First-principles data

Q: What does harmonic transition-state theory on optB88-vdW//rev-vdW-DF2 give for the elementary step CH$_{2}$CCHC(CH$_{2}$)OH* + * → CH$_{2}$CCHC(CH$_{2}$)O* + H* on Mo(111) (remark: the same calculation in rev-vdW-DF2 missed its lab check on barriers)?
A: The log10 k$_{f}$(200 °C) in s⁻¹ is 12.7, the log10 k$_{f}$(300 °C) in s⁻¹ is 12.8, the log10 k$_{f}$(400 °C) in s⁻¹ is 12.9, the log10(k$_{rev}$/s⁻¹) at 300 °C, per site at unit coverages is -0.2 and the log10 of the probability of reaction per surface impingement from the gas at 300 °C is 0.0.

Q: What does harmonic transition-state theory on optB88-vdW//rev-vdW-DF2 give for isomerization of the cyclic adsorbate cyclo[C(CC)CCC(CH$_{3}$)(O)CHCH]* to ring-opened CH$_{3}$C(O)CHCHC(CC)CC* on Ru(10$\bar{1}$1) (remark: the same calculation in rev-vdW-DF2 missed its lab check on barriers)?
A: The log10 k$_{f}$(200 °C) in s⁻¹ is 4.5, the log10 k$_{f}$(300 °C) in s⁻¹ is 6.1, the log10 k$_{f}$(400 °C) in s⁻¹ is 7.2 and the decadic logarithm of the backward rate coefficient in s⁻¹ at 300 °C is 3.0.